First-principles data

CsBiSe2 (R-3m); r2SCAN+rVV10; mean Bader charge (Cs): 0.77 e; mean Bader charge (Bi): 1.19 e; mean Bader charge (Se): -0.98 e
KCoMnCl5 (C2/c); r2SCAN+U+rVV10; mean Bader charge (K): 0.87 e; mean Bader charge (Co): 1.23 e; mean Bader charge (Mn): 1.47 e; mean Bader charge (Cl): -0.72 e
CuFe2O4 (P4_122); r2SCAN+U; mean Bader charge (Cu): 1.23 e; mean Bader charge (Fe): 1.87 e; mean Bader charge (O): -1.24 e
C12H12CdN4O5S (P-1); r2SCAN+rVV10; mean Bader charge (Cd): 1.35 e; mean Bader charge (C): 0.56 e; mean Bader charge (O): -1.27 e; mean Bader charge (N): -1.34 e; mean Bader charge (H): 0.27 e; mean Bader charge (S): 0.30 e